Simulation summary

Compound & Symmetry & Functional & Ba-site bond length averaged over the 16 nearest neighbours [Å] \\
\hline
Al2Au2BaK & Cm, No. 8 & DFT (PBE) & 3.669 \\